Within HSE06, a (11-20) slab of Sr2AsI (about 9 Å thick (on the ordered crystal's own axes)) is found to have a computed minimum direct band gap of 1.710 eV.
The (100) face of MgZn2S2Te (space group Imm2) (4.0 Å film) was studied in TASK, where its computed minimum direct band gap equals 3.468 eV.